DFT results

ordered CaZr0.5Ti0.5O3 (space group I4/m, #87)
functional: PBEsol0
theoretical smallest direct gap: 5.139 eV